According to DFT (PBEsol), LaY4LiS8 (I-4) has a Θ_D (elastic) of 369.8 K.

At the DFT (PBEsol) level, Cs2Al2N2S (C2/m) shows a Θ_D (elastic) of 272.3 K.

At the DFT (PBEsol) level, B4AlP3As2 (R3m) shows a Θ_D (elastic) of 671.5 K.

According to LDA+SOC, Sc2GaAlN4 (P3m1) has a Θ_D (elastic) of 573.5 K.

According to DFT (PBEsol), NiAs-type SnCu has a Θ_D (elastic) of 274.9 K.

At the DFT (PBEsol) level, Hf2CN4 (P-3m1) shows a Θ_D (elastic) of 291.1 K.

According to DFT (PBEsol), AgGaGeSe4 (I-4) has a Θ_D (elastic) of 216.8 K.

According to DFT (PBEsol), RuPt5 (C2/m) has a Θ_D (elastic) of 311.3 K.